Calculations on a Si dangling bond (backed by three C) with N in place of the Si near the interface of nitrided SiO2 on the polar faces of 4H-SiC (depth 0.7 Å into 4H-SiC measured from interface 1, the (0001) Si face of 4H-SiC facing nitrided SiO2) with TASK (remark: one site in one model; shallow levels aren't counted) yield a q(EF = E_VBM), 4H-SiC of 1 e and a stable charge q for a Fermi energy at the 4H-SiC conduction-band edge of -2 e.